Simulation summary

SrCa3Hf4O12 [Pm] by HSE06 → calculated smallest valence-to-conduction band separation at the same k-point 6.07 eV, calculated energy gap including spin-orbit interaction 5.99 eV
half-Heusler ThPtSn by HSE06 → calculated smallest valence-to-conduction band separation at the same k-point 1.24 eV